First-principles data

When an isolated Ag⁰–Re⁰ atom pair (lowest-energy electronic solution found, vs. two non-interacting atoms) is calculated with scalar-relativistic MP2 (remark: not checked against measurements), the interatomic potential at 0.4 Å is 7896.1 eV and the interatomic potential at 1 Å is 257.3 eV.
When an isolated Se⁰–Pd⁰ atom pair (lowest-energy electronic solution found, vs. two non-interacting atoms) is calculated with scalar-relativistic ωB97M-V (remark: not checked against measurements), the interatomic potential at 1.4 Å is 24.54 eV, the interatomic potential at 1.5 Å is 14.32 eV, the interatomic potential at 1.6 Å is 7.791 eV, the interatomic potential at 1.8 Å is 1.045 eV and the interatomic potential at 2 Å is -1.411 eV.
When an isolated Cu⁰–Tc⁰ atom pair (lowest-energy electronic solution found, vs. two non-interacting atoms) is calculated with scalar-relativistic ωB97M-V (remark: not checked against measurements), the interatomic potential at 1.3 Å is 29.31 eV, the interatomic potential at 1.4 Å is 18.72 eV, the interatomic potential at 1.5 Å is 11.83 eV, the interatomic potential at 1.6 Å is 7.126 eV, the interatomic potential at 1.8 Å is 1.898 eV and the interatomic potential at 2 Å is -0.320 eV.
We ran scalar-relativistic LDA on an isolated pair of neutral O and La atoms (lowest electronic state found, relative to the separate atoms) (remark: not checked against measurements) and found that its interatomic potential at 0.2 Å is 8107.4 eV, its interatomic potential at 0.25 Å is 4975.5 eV, its interatomic potential at 0.3 Å is 3280.9 eV, its interatomic potential at 0.4 Å is 1618.1 eV, its interatomic potential at 0.45 Å is 1164.5 eV and its interatomic potential at 0.5 Å is 852.5 eV.
When an isolated pair of neutral Si and Pb atoms (lowest electronic state found, relative to the separate atoms) is calculated with scalar-relativistic MP2 (remark: not checked against measurements; lacks spin-orbit coupling, which matters here), the interatomic potential at 1.6 Å is 9.226 eV, the interatomic potential at 1.8 Å is 2.317 eV, the interatomic potential at 2 Å is -0.649 eV and the interatomic potential at 2.2 Å is -1.911 eV.
When an isolated Ru⁰–Ba⁰ atom pair (lowest-energy electronic solution found, vs. two non-interacting atoms) is calculated with scalar-relativistic ωB97M-V (remark: not checked against measurements), the interatomic potential at 0.8 Å is 667.1 eV, the interatomic potential at 0.9 Å is 422.8 eV, the interatomic potential at 1 Å is 266.1 eV, the interatomic potential at 1.1 Å is 166.0 eV, the interatomic potential at 1.2 Å is 102.8 eV and the interatomic potential at 1.3 Å is 63.15 eV.
When an isolated Xe⁰–Hf⁰ atom pair (lowest-energy electronic solution found, vs. two non-interacting atoms) is calculated with scalar-relativistic CCSD(T) (remark: not checked against measurements; lacks spin-orbit coupling, which matters here), the interatomic potential at 3.25 Å is 0.186 eV and the interatomic potential at 3.5 Å is 0.089 eV.
When an isolated S⁰–Ge⁰ atom pair (lowest-energy electronic solution found, vs. two non-interacting atoms) is calculated with scalar-relativistic MP2 (remark: not checked against measurements), the interatomic potential at 0.2 Å is 9650.3 eV, the interatomic potential at 0.25 Å is 5995.9 eV, the interatomic potential at 0.3 Å is 3871.0 eV, the interatomic potential at 0.35 Å is 2614.7 eV, the interatomic potential at 0.4 Å is 1844.8 eV and the interatomic potential at 0.45 Å is 1351.8 eV.
When an isolated Ti⁰–I⁰ atom pair (lowest-energy electronic solution found, vs. two non-interacting atoms) is calculated with scalar-relativistic MP2 (remark: not checked against measurements; less sure, as one determinant describes the pair poorly), the interatomic potential at 1.8 Å is 5.501 eV and the interatomic potential at 2 Å is 0.395 eV.
We ran scalar-relativistic PBE0 on an isolated pair of neutral Cr and Fe atoms (lowest electronic state found, relative to the separate atoms) (remark: not checked against measurements) and found that its interatomic potential at 1.8 Å is 0.968 eV and its interatomic potential at 2 Å is 0.022 eV.
When an isolated Sr⁰–Rh⁰ atom pair (lowest-energy electronic solution found, vs. two non-interacting atoms) is calculated with scalar-relativistic Hartree-Fock (remark: not checked against measurements), the interatomic potential at 1.3 Å is 46.80 eV, the interatomic potential at 1.4 Å is 29.58 eV, the interatomic potential at 1.5 Å is 18.72 eV, the interatomic potential at 1.6 Å is 11.94 eV, the interatomic potential at 1.8 Å is 5.234 eV and the interatomic potential at 2 Å is 2.899 eV.
We ran scalar-relativistic ωB97M-V on an isolated F⁰–Sn⁰ atom pair (lowest-energy electronic solution found, vs. two non-interacting atoms) (remark: not checked against measurements) and found that its interatomic potential at 1.1 Å is 43.37 eV, its interatomic potential at 1.2 Å is 23.92 eV, its interatomic potential at 1.3 Å is 11.81 eV, its interatomic potential at 1.4 Å is 4.418 eV, its interatomic potential at 1.5 Å is -0.006 eV and its interatomic potential at 1.6 Å is -2.578 eV.